KCu2MnCl6 (C2/c, monoclinic) was studied in r2SCAN+U+rVV10, where its volume equals 25 Å³ per atom.

YZr2Ga2 (P4/mbm, tetragonal) was studied in DFT (r2SCAN), where its volume equals 21 Å³ per atom.

Zr2Ir3PtSi4 (P-4m2, tetragonal) was studied in DFT (r2SCAN), where its volume equals 16 Å³ per atom.

Cu2ZnO4 (Pbcm, orthorhombic) was studied in DFT (r2SCAN), where its volume equals 10 Å³ per atom.